Calculated properties

Calculations on In2S3 (space group Cc) with GGA-PBEsol yield a D$_{calc}$ of 4.272 g/cm^3, a mean nearest-neighbor separation of 2.455 Å, a cell parameter a of 11.94 Å, a unit-cell parameter b of 6.932 Å, a lattice constant c of 7.341 Å and a β (conventional cell) of 123.5 °. Measurements on In2S3 (β, I41/amd) find a density of 4.63 g/cm³ (300 K). With GGA-PBE, we obtain for an ultrathin sheet of TiSnSSe$_3$ (-1% uniaxial strain along the shortest lattice vector) an E$_{vac}$ − E$_F$ of 5.52 eV. With GGA-PBEsol, we obtain for SrAgFeO$_3$ (space group P2/m, no. 10) a D$_{calc}$ of 5.725 g/cm^3, a mean nearest-neighbor separation of 1.982 Å, a cell parameter a of 5.890 Å, a unit-cell parameter b of 3.374 Å, a lattice constant c of 9.159 Å and a β (conventional cell) of 107.5 °. With GGA-PBEsol, we obtain for ordered Sn$_{1.5}$Si$_{3.5}$C (space group P3m1, no. 156) (at 2 GPa) a relative volume variation of -2.537 %. With MACE-MPA-0 (machine-learned potential), we obtain for cubic CsPbBr3 (space group Pm-3m) a heat of formation of -1.46 eV atom⁻¹. With GGA-PBEsol, we obtain for Sr$_2$PtSeO$_6$ (space group C2/m, no. 12) (with the lattice vectors of Sr$_2$PtTeO$_6$) a calculated direct band gap of 1.987 eV. Calculations on an ultrathin sheet of ordered Sb$_2$Se$_{1.5}$Te$_{1.5}$ (uniaxial strain of +2.25% parallel to the shortest primitive vector, no Poisson relaxation) with PET-OMat-S (machine-learned potential) yield a ΔE vs. the undeformed cell of 2.713 meV/atom and a uniaxial stress (tension positive) of 1.199 N/m. With MS2, we obtain for CdSnN$_2$ (space group R3m, no. 160) a density of states N(E) averaged over approximately E$_F$ ± 0.2 eV of 0.157 states/eV per atom and a mean carrier speed at the Fermi energy of 1.917 10⁵ m/s. Calculations on Ti (space group Im$\bar{3}$m, no. 229) (at 2 GPa) with GGA-PBE yield a density of states N(E) averaged over approximately E$_F$ ± 0.2 eV of 2.235 states/eV per atom, a mean carrier speed at the Fermi energy of 3.013 10⁵ m/s, a C11 of 100.2 GPa, a C12 of 120.2 GPa and a C44 of 42.22 GPa. Calculations on Zr$_2$CN (space group Pmmn, no. 59) with SCAN (remark: doubtful: it includes the strain energy of another functional's geometry) yield a heat of formation of -1.39 eV atom⁻¹. With DFT-LDA, we obtain for TaAlW$_5$Mo (space group R3m, no. 160) a density of states N(E) averaged over approximately E$_F$ ± 0.2 eV of 0.646 states/eV per atom. Calculations on ReSSe (space group R3m, no. 160) with DFT-LDA (remark: doubtful: it includes the strain energy of another functional's geometry) yield a heat of formation of -0.31 eV atom⁻¹.